Simulation summary

## the aqueous cleavage of the Si-N bond of Si(OH)3-NHBH2 (a cluster model of SiBN) by H3PO4, 3 further explicit waters, etchant at 1 mol/L, direct path with no adduct
ωB97M-V/C-PCM//B3LYP-D4 results
remark: this method missed its lab check; ωB97M-V's Si-N barriers are far below those from measured etch rates
activation free energy at 25 °C (largest rise from the reactants or any earlier minimum): 101.0 kJ mol⁻¹
base-10 logarithm of the per-bond Eyring rate in s⁻¹ at 25 °C and an etchant concentration of 1 mol L⁻¹: -4.9

## aqueous cleavage of the Si-O bond of Si(OH)2-O in the ring Si(OH)2O(SiH2O)4 (a cluster model of SiO2) by water (helped by H3PO4), 3 additional H2O treated explicitly, etchant at 1 mol dm⁻³, associative route as a second alternative to the lowest found
LC-ωPBE-D3(BJ)/SMD//B3LYP-D4 results
remark: this method missed its lab check
activation free energy at 25 °C (largest rise from the reactants or any earlier minimum): 89.5 kJ mol⁻¹

## oxidation of the Si–H bond in SiH2F-H by HO2⁻ in water, multistep oxidation in 1 M etchant with 3 extra explicit solvent waters
LC-ωPBE-D3(BJ)/SMD//B3LYP-D4 results
remark: this method missed its lab check
activation free energy at 25 °C (largest rise from the reactants or any earlier minimum): 93.0 kJ mol⁻¹
base-10 logarithm of the per-bond Eyring rate in s⁻¹ at 25 °C and an etchant concentration of 1 mol L⁻¹: -3.5

## Si-O bond-breaking reaction between the SiON model cluster Si(OSiH3)2(NH2)-OSiH3 and water in aqueous solution, pure water, 3 explicit water molecules added, associative alternative to the lowest pathway identified
PBE0-D3(BJ)/SMD//B3LYP-D4 results
remark: this method missed its lab check
activation free energy at 25 °C (largest rise from the reactants or any earlier minimum): 77.9 kJ mol⁻¹

## aqueous Ge-H hydrolysis of the SiGe model cluster GeH(SiH3)F-H by H2O, associative reaction in pure water with 3 more waters included explicitly
DLPNO-CCSD(T)/CBS//B3LYP-D4 plus ωB97M-V/SMD solvation results
remark: this method missed its lab check; ωB97M-V's barriers for Ge and SiGe are far above those from measured etch rates
activation free energy at 25 °C (largest rise from the reactants or any earlier minimum): 156.0 kJ mol⁻¹
log10 of the per-bond transition state theory rate in s⁻¹ at 25 °C in pure H2O: -14.5

## aqueous Si–N bond cleavage in SiF3-NHSiH3 (Si3N4 cluster model) by H2O with the assistance of NH3, 3 additional explicit water molecules, 1 M etchant, associative pathway, not the lowest path found
ωB97M-V/C-PCM//B3LYP-D4 results
remark: this method missed its lab check; the vibrations don't confirm a saddle; ωB97M-V's Si-N barriers are far below those from measured etch rates
activation free energy at 25 °C (largest rise from the reactants or any earlier minimum): 31.2 kJ mol⁻¹

## aqueous-phase reaction of HF with GeH2(GeH3)–OH (germanium cluster model) that breaks the Ge–O bond, plus 3 explicit H2O, etchant conc. 1 M, proceeding associatively
PBE0-D3(BJ)/SMD//B3LYP-D4 results
remark: this method missed its lab check
activation free energy at 25 °C (largest rise from the reactants or any earlier minimum): 63.4 kJ mol⁻¹
base-10 logarithm of the per-bond Eyring rate in s⁻¹ at 25 °C and an etchant concentration of 1 mol L⁻¹: 1.7

## aqueous-phase hydrolysis of the Ga-P linkage by water in the Ga(OH)2(H2O)-PH2 cluster representing GaP, hydrolytic cleavage in neat water with 2 additional explicit waters
ωB97M-V/SMD//B3LYP-D4 results
remark: this method missed its lab check; the metal has fewer neighbors than in many solids, so may react far more easily than its film; the metal may hold too few waters; ωB97M-V's barriers on metals are below measured ones
activation free energy at 25 °C (largest rise from the reactants or any earlier minimum): 70.5 kJ mol⁻¹
log10 of the per-bond transition state theory rate in s⁻¹ at 25 °C in pure H2O: 0.4